First-principles data

Q: What does HSE06 give for an interstitial Tc atom in diamond cubic silicon (Fd-3m, #227) (charge 0, spin 1/2, about D2d symmetry, nucleus: Si with 4 Si at 2.33 to 2.36 Å, 4.78 Å from the atom with the most spin, mean of 4 alike) (remark: sensitive to the k-mesh; the isotropic part lacks core polarization)?
A: The ²⁹Si A-tensor principal component of least magnitude is 5.99 MHz, the ²⁹Si hyperfine parameter A2 (principal values ordered by magnitude) is 6.28 MHz and the largest-magnitude principal value of the ²⁹Si hyperfine tensor is 6.79 MHz.